Simulation summary

Formula  Space group  Case  Method  Result
Ir3ZnGa2  P4/mmm  -  r2SCAN  energy of formation -0.42 eV per atom
hexagonal BaCaAs2  P-6m2  +1% uniaxial deformation along [1-100]  HSE06  lowest optical phonon at the zone centre (negative if imaginary) 97.85 cm⁻¹